With r2SCAN, with independent particles, we obtain for BaPbTiNbO6 (space group F-43m) (gap: HSE06, wavelength: 236, period: 94, width: 28, height: 143) a film's refractive index n at 236 nm of 2.82 and a film's extinction coefficient k at 236 nm of 1.80.